First-principles data

With RPBE//r2SCAN+rVV10, we obtain for the reaction AlMe3 → AlMe2* + Me* (dissociative adsorption) on Rh(111) surface, no adsorbates or surface termination groups (in-plane supercell area 0.99 nm²) (remark: r2SCAN+rVV10 missed its lab check on barriers; its electronic state is in doubt; r2SCAN+rVV10's magnetism here may be an artefact) a barrier height referenced to the adsorbed state of 0.03 eV, an energy of the transition state above the separated reactants of -0.78 eV and an activation energy of the reverse reaction of -0.01 eV.
Calculations on the gas-phase dissociation CoCl2(NCMe) → CoCl(NCMe) + Cl (NCMe: acetonitrile) with PBE0-D3(BJ)//ωB97X-D3(BJ) (remark: not checked against measurements) yield a bond dissociation energy (BDE) at 0 K of 3.53 eV.
Calculations on the reaction Co(EtCp)2(g) + 2 Al(CH3)2Cl(g) + 11/2 H2(g) → CoAl(s) + Al(CH3)Cl2(g) + 7 C2H4(g) + 2 CH3(g) + CH4(g) with RPBE//rev-vdW-DF2 (remark: this method missed its lab check, putting depositions too far uphill) yield a ZPE-uncorrected reaction energy (electronic energies only) of 2.12 eV, a Gibbs reaction energy at 200 °C, all gases at 1 bar each of 0.16 eV, a Gibbs reaction energy at 300 °C, all gases at 1 bar each of -0.34 eV and a Gibbs reaction energy at 400 °C, all gases at 1 bar each of -0.81 eV.
Calculations on the reaction HF* → F* + H* on Mo(321) with harmonic transition-state theory on rev-vdW-DF2 (remark: this method missed its lab check on barriers) yield a log10 of the forward rate constant in s⁻¹ at 200 °C of 12.9, a log10 of the forward rate constant in s⁻¹ at 300 °C of 12.9, a log10 of the forward rate constant in s⁻¹ at 400 °C of 12.9, a log10(k_rev/s⁻¹) at 300 °C, per site at unit coverages of -5.3 and a log10 of the reactive sticking coefficient at 300 °C of 0.0.
With harmonic transition-state theory on RPBE//rev-vdW-DF2, we obtain for the reaction CH2CHCH2O* → CH2CHCHO* + H* on Cu(111) a log10 of the forward rate constant in s⁻¹ at 200 °C of 4.2, a log10 of the forward rate constant in s⁻¹ at 300 °C of 5.8, a log10 of the forward rate constant in s⁻¹ at 400 °C of 6.9 and a log10(k_rev/s⁻¹) at 300 °C, per site at unit coverages of 7.1.
With DFT-LDA, we obtain for rock-salt Al₀.₇₅Sc₀.₂₅N doped with 33.3 at.% Ga (cation basis) (fully relaxed, single Al₂₀Ga₁₆Sc₁₂N₄₈ SQS) an a lattice parameter of 4.190 angstrom.
With r2SCAN+rVV10, we obtain for an initially adsorbate-free β-Ga₂O₃(010) surface in a rearranged configuration, at an adsorbed HCl loading of 7.3/nm² (1.37 nm² slab cell) (remark: a rebuilt layer, which a real surface needn't reach) a mean Bader charge before modification of surface Ga bonded to 1 Cl of the added atoms of 1.93 e, a mean QTAIM (Bader) atomic charge of surface Ga in the modified surface, 1 added Cl attached of 1.91 e, an initial mean bond distance to back-bonded O neighbors, intact bonds, for surface Ga that takes up 1 added Cl of 1.961 angstrom and a mean Ga–O back-bond length after modification, intact back bonds of surface Ga bonded to 1 added Cl of 1.903 angstrom.
Calculations on the second intermediate in the aqueous cleavage of the Si-O bond of Si(OH)2F-OSi(OH)3 (a cluster model of SiO2) by HF with H3O⁺ (3 further explicit waters, etchant at 1 mol/L, its parts already together, associative path; at this point: adduct) with B3LYP-D4/C-PCM yield a length of the Si–O bond to the leaving group of 1.885 angstrom.
Calculations on thermal ALD of IrAl on Al/Ir-terminated IrAl(110) from Ir(CH2CHCH2)(CO)3, then Al(CH3)3, then H2 (doses: 10 Pa for 2 s then 100 Pa for 10 s then 100 Pa for 10 s, with 5 s purges) with a mean-field microkinetic model on rev-vdW-DF2 (worse than guessing on published processes) (remark: this model missed its lab check; growth from the precursor alone may be false; the model has no sink for the precursor's carbon, so any that stays limits growth; no growth of IrAl, with solid Al2O3 favoured; that may be false, as this functional puts deposition too far uphill; not yet steady) yield a net Al gain per ALD cycle at a substrate temperature of 100 °C of 0.00 atoms/nm² and a net Ir gain per ALD cycle at a substrate temperature of 100 °C of 0.052 atoms/nm².
With r2SCAN with HSE06 band edges, we obtain for an In-on-Hf substitution in monoclinic HfO₂ (space group P2₁/c, #14) (atoms exchanged with reservoirs of the pure elements) (remark: not checked against measurements) a formation energy with the Fermi level at midgap of 6.29 eV and a stable charge state q at midgap EF of -1 e.
Calculations on (001) cleavage of Si₂W (space group I4/mmm, #139) (C11b structure, cleaved between layers 1.32 Å apart, both surfaces Si-terminated) with DFT (r2SCAN) yield a number of broken bonds per unit area of 58.2 per nm² and a longitudinal elastic constant normal to the plane of 586 GPa.
Calculations on the vacancy–vacancy complex (V_O–V_Zn) in B4 OZn (charge +1, spin 1/2, about C1 symmetry, nucleus: O with 4 Zn at 1.95 to 1.98 Å, 3.02 Å from the atom with the most spin) with hybrid DFT (HSE06) yield a p-projected spin magnetization within the atom's PAW sphere of 0.031 electrons.
Calculations on a Zn atom (bonded to 5 O; 3.92 Å from the defect) at an O vacancy (charge 0; the missing O was bonded to 1 In, 2 Ga and 1 Zn; nearest metals Zn at 1.5 Å, Ga at 1.7 Å, Ga at 2.3 Å, In at 2.4 Å and Ga at 3.7 Å) in a-InGaZnO₄ (low density, 5.53 g/cc) with LAK on r2SCAN geometries (remark: such values missed their lab check; a learned potential made the glass) yield a ⁶⁷Zn quadrupolar coupling constant C_Q of 31.1 MHz.
Calculations on a N-on-O substitution in hafnon (HfO₄Si) (charge 0, spin 1/2, about Cs symmetry, nucleus: N with 1 Si at 1.71 Å and 2 Hf at 2.16 to 2.27 Å, part of the defect and with the most spin) with DD-PBE0 on HSE06 geometries yield an isotropic part of the nitrogen-14 hyperfine tensor of 21.8 MHz, a ¹⁴N anisotropic hyperfine constant b (A∥ = a + 2b) of 38.7 MHz, an e²Qq/h (¹⁴N) of 6.08 MHz and a Voronoi spin population of the atom of 0.869 electrons.
With rev-vdW-DF2, we obtain for O in place of one Al atom 2.8 Å below the Al-terminated RuAl(100) surface (O relaxes off the site) a Δz of O from the topmost clean-surface atoms (positive outward) of -4.14 angstrom, a distance of O from the ideal lattice position of 1.32 angstrom, an O–Al nearest-neighbour distance of 1.85 angstrom, an O–Ru nearest-neighbour distance of 2.11 angstrom, a QTAIM charge of O of -1.15 e and a largest host-lattice atomic displacement u_max of 0.19 angstrom.
With DFT (r2SCAN), we obtain for In-doped SiGe (F-43m, 6.25% of Si sites substituted, 1.5×10²¹ cm⁻³) (ordered alloy, neutral dopants in a periodic supercell, undoped r2SCAN lattice parameters, without SOC) (remark: not checked against measurements) a Fermi level position below the valence band maximum of 0.401 eV and a distance of the Fermi level below the bottom of the conduction band of 1.013 eV.
With r2SCAN+rVV10 with PBEsol's Born charges and ε∞, we obtain for rutile TiO2 with 1 Ba for Ti and 2 interstitial H in 16 formula units (lowest arrangement found, stress-free, space group P1, the ideal rutile cell's axes a ≤ b, single domain at 0 K and fixed strain) (remark: this method missed its lab check; the rutile cell is partly reconstructed; the rutile cell can't hold a distortion that may lower it; the cell is polar, so this may be a frozen ferroelectric's response; undoped rutile TiO2 comes out much too soft) a min. principal dielectric constant (static) of 49.3, a middle principal value of the diagonalised static permittivity tensor of 105 and a largest eigenvalue of the static dielectric tensor of 160.
With B3LYP-D4/C-PCM, we obtain for the third intermediate in the aqueous oxidation of the Ge-Ge bond of GeF3-GeH3 (a cluster model of germanium) by peracetic acid (3 further explicit waters, etchant at 1 mol/L, multistep oxidation; at this point: with the bond broken and nothing in its place) a r(Ge–Ge_leaving) of 5.082 angstrom.
With a collision-limit estimate on CCSD(T)//PBE0-D3(BJ), we obtain for the gas-phase reaction [GaMe2Cl]2 → 2 GaMe2Cl (remark: not checked against measurements) an upper bound on log10(k∞/s⁻¹) at 200 °C of 6.9, an upper bound on log10(k∞/s⁻¹) at 300 °C of 8.9 and an upper bound on log10(k∞/s⁻¹) at 400 °C of 10.3.
With r2SCAN+rVV10, we obtain for I/Ag(111) with 10.4 I atoms nm⁻² adsorbed on the originally clean surface (0.86 nm² slab cell) (remark: a rebuilt layer, which a real surface needn't reach) a mean net atomic charge (Bader) of added I with 4 Ag neighbors of -0.30 e and a d_I-Ag (avg.), added I bound to 4 Ag of 2.997 angstrom.
Calculations on sulfur at the [1-10] tilt Σ11 (113) symmetric coincidence-site-lattice grain boundary in FCC Ir (energetically preferred interstitial position, 0.86 nm² of boundary area per solute atom) with DFT (r2SCAN) (remark: this method missed its lab check) yield an E_seg relative to a substitutional site in bulk Ir (negative if bound) of 0.50 eV.
Calculations on a C atom (bonded to 3 F and C) of intact adsorbed CF3COOH on Ru(0001) with one hcp-bound O atom per four top-layer Ru atoms (2×2 periodicity) (0.99 nm⁻² coverage) with r2SCAN+rVV10 yield a d_min(C–F) of 1.33 angstrom, a d_max(C–F) of 1.34 angstrom, a bonded C–C distance of 1.54 angstrom and a Δz above the uppermost heavy atom of the adsorbate-free surface of 3.3 angstrom.
With r2SCAN ΔSCF on r2SCAN+rVV10 geometries, we obtain for a surface Ti atom (bonded to H and 7 Si, and to C and Ga of the adsorbate; level with the adsorbate-free surface's top heavy atom) beside reacted GaEt3 (split into C4H10Ga (on Si and Ti) and C2H5 (on Si and Ti)) on clean C54-TiSi₂(001) slab (0.64 nm⁻² coverage) (remark: its lab check passed, but had no case like this; the thin slab distorts; the surface is metastable, as it has a lower form; its calibration, in a metal, may not carry over; other products may be lower) a Ti 2p3/2 core-electron binding energy (CEBE) from EF on a scale anchored to one measured line of 453.83 eV.
With hybrid DFT (HSE06), we obtain for a Co-on-Si substitution in β-CSi (remark: this method missed its lab check on levels) a zero-phonon line for electron capture in charge state +1 of 1.23 eV, a relaxation energy for electron capture in charge state +1 of 0.41 eV, an average phonon energy ⟨ħω⟩ for electron trapping at a defect of charge +1 of 85 meV, a lower bound on the HR factor for electron capture at charge +1 of 4.8, a configuration-coordinate crossing-point barrier for electron capture by the +1 charge state of 0.41 eV and a photoluminescence peak energy for radiative recombination of a conduction-band electron with the defect in charge state +1 of 0.82 eV.